Simulation summary

PBEsol gives a (100) slab of Y2Ni2Ga (Immm) (t_film = 6.2 Å) a theoretical E_gap of 0.00 eV.
vdW-DF3-opt2 predicts that Sc8AlInSe2S4 (C2/m) has a mean density of states in a window of roughly ±0.4 eV centred on EF of 0.487 states/eV per atom.
HSE03+SOC predicts that the (100) surface of La5PAs4 (Immm) (8.6 Å film) (remark: doubtful) has a theoretical minimum vertical band gap of 0.331 eV.
HISS predicts that V3SnO8 (P1) has a theoretical widest DOS gap near the Fermi level EF of 3.133 eV, a theoretical E_gap (HOMO-LUMO) of 3.133 eV and a largest on-site spin moment of 0.854 μB.